Computed values

Crystal, System, Theory, Remark, Result
wurtzite GaN with 4.17% Li and 4.17% Nb on the cation sublattice, "0 GPa, Ga44Li2Nb2N48 quasirandom supercell, single configuration", HSE06 on r²SCAN+rVV10 geometries, this method missed its lab check, calculated band gap (counting any defect levels) 3.0 eV
In-doped polar orthorhombic ZrO2 (Pca2₁) with In on 6.25% of cation sites and charge-compensating vacancies on 1.56% of O sites, "(001) film, 0% biaxial strain, Zr30In2O63 SQS cell, homogeneous polarization switching via Pbcm with O crossing the cation planes", HSE06 on r²SCAN+rVV10 geometries, -, calculated band gap (at the transition state) 4.9 eV